{"formula": "clean InN(0001)-2×2 with In adatoms", "case": "neutral Be atom on In's site, 1.30 nm² cell", "xc": "RPBE//r2SCAN+rVV10", "remark": "r2SCAN+rVV10 missed its lab check; includes a rearrangement of the surface; its electronic state is in doubt; the polar slab has an unscreened field; the reference's carrier lies at the surface, so it depends on that one's depth", "segregation energy from layer 5 to the adatom position, negative if favorable [eV]": 1.30}